## ordered Ga0.75Al0.25As0.75P0.25 [R3m]
r2SCAN meta-GGA results
lowest Γ-point phonon frequency excluding acoustic modes (imaginary reported as negative): 56.39 cm⁻¹
mean κ_lat (T = 300 K): 33.14 W/mK
κL perpendicular to c at 300 K: 37.97 W/mK
mean phonon thermal conductivity κph at 300 K, excluding phonon-isotope scattering: 33.87 W/mK

## kesterite CZTSe
r2SCAN+rVV10 results
remark: doubtful: the gap is so narrow that the bands may be crossed or inverted
calculated minimum direct band gap: 0.086 eV
lab value: band gap 1.05 eV (kesterite, direct, at zone centre, diffuse reflectance and transmission)

## PbSnTi6 [Amm2]
HISS results
mean atomic volume: 17.7 Å³ per atom

## K2ZnGeCl6 [R3], +3% biaxial strain in the (10-10) plane, other dimensions held
r2SCAN meta-GGA results
remark: without LO-TO splitting
maximum zone-center phonon frequency (no LO-TO splitting): 346 cm⁻¹

## W3RuCN3 [Amm2]
r2SCAN meta-GGA results
mean atomic volume: 10.3 Å³ per atom

## dipotassium diselenide [P63/mmc]
r2SCAN meta-GGA results
lowest Γ-point phonon frequency excluding acoustic modes (imaginary reported as negative): 41.56 cm⁻¹

## Ca2BaSb2 [P-3m1]
SCAN results
remark: doubtful: it includes the strain energy of another functional's geometry
heat of formation: -1.19 eV atom⁻¹

## YAgAu2 [P4/mmm]
GGA-PBEsol results
Debye temperature derived from elastic moduli: 167.5 K

## Pb3HgTe4 [R3m]
vdW-DF3-opt2 results
remark: doubtful: it includes the strain energy of another functional's geometry
heat of formation: -0.11 eV atom⁻¹

## Ca4TeSI2 [P2/m]
r2SCAN-L results
DOS within ~0.2 eV of EF: 0.472 states/eV per atom

## CdGeBi2 [I-42d]
DFT-LDA results
remark: without LO-TO splitting
maximum zone-center phonon frequency (no LO-TO splitting): 189 cm⁻¹

## ordered LaAl0.5Ga0.5 [C2]
r2SCAN meta-GGA results
DOS within ~0.4 eV of EF: 0.935 states/eV per atom

## PtSnZrS6 [Cm]
r2SCAN meta-GGA results
remark: doubtful: it includes the strain energy of another functional's geometry
heat of formation: -0.90 eV atom⁻¹

## Fe7MnN2 [I4/mmm]
r2SCAN meta-GGA results
mean atomic volume: 11.1 Å³ per atom

## ScAgPdIn [F-43m]
optB88-vdW results
mean atomic volume: 18.5 Å³ per atom

## phosphorus trifluoride [Ama2], under 1 GPa pressure
DD-RSH-CAM results
calculated E_gap: 10.73 eV